First-principles data

formula & symmetry & system & theory & typical dNN(Ga–Ga) [angstrom] & typical shortest Ga–Sc distance for each Ga atom [angstrom] & typical shortest Ga–Al distance for each Ga atom [angstrom] & typical dNN(Sc–Sc) [angstrom] & typical shortest Sc–Al distance for each Sc atom [angstrom] & typical dNN(Al–Al) [angstrom] \\
\hline
ScAl3 & Pm-3m, no. 221 & randomly placed Ga atoms on Al sites, 25.0 per 100 lattice sites, or 33% of the Al sites & PBEsol & 2.89 & 2.84 & 2.85 & 4.02 & 2.86 & 2.85 \\